Simulation summary

Q: What does r²SCAN give for rhombohedral Li<sub>3</sub>MoS<sub>3</sub>F<sub>3</sub> (R3, No. 146)?
A: The hole effective mass (harmonic mean over directions) is 0.419 mₑ.

Task: estimate the PBEsol result for rhombohedral MnPbO<sub>3</sub> (R-3, No. 148).
Answer: calculated band gap E<sub>g</sub> 1.62 eV

Q: What does r²SCAN give for cubic RuRh<sub>3</sub> (Pm-3m, No. 221)?
A: The near-Fermi-level density of states (DOS, window half-width ≈ 0.4 eV) is 1.225 states/eV per atom, the G<sub>VRH</sub> is 180.7 GPa, the E<sub>Hill</sub> is 450.8 GPa, the maximum phonon frequency at Γ (simulation cell) is 219.2 cm-1, the mixing energy relative to Rh and Ru in the Fm-3m structure is 9.833 meV atom⁻¹ and the Voigt-Reuss-Hill Poisson ratio ν<sub>VRH</sub> is 0.247.

Q: What does PBEsol give for tetragonal WMoSi<sub>4</sub> (P4/nmm, No. 129) (remark: without LO-TO splitting)?
A: The highest optical phonon frequency at Γ is 440 cm-1.

Q: What does MACE-MPA-0 (machine-learned potential) give for YAuOSe (Cmme)?
A: The lowest q = 0 optical phonon frequency ν<sub>opt</sub> (minus sign if imaginary) is 26.69 cm-1.

Task: estimate the PET-MAD-S 1.6 (machine-learned potential) result for monoclinic SrCu<sub>2</sub>Sn<sub>2</sub> (C2/m, No. 12).
Answer: E<sub>form</sub> -0.38 eV per atom

Q: What does MS2 give for cubic MgPtCuIn (F-43m, No. 216) (remark: doubtful: it includes the strain energy of another functional's geometry)?
A: The E<sub>form</sub> is -0.42 eV per atom.

Q: What does r²SCAN give for rhombohedral CdSiO<sub>3</sub> (R-3, No. 148) (remark: without LO-TO splitting)?
A: The highest optical phonon frequency at Γ is 788 cm-1.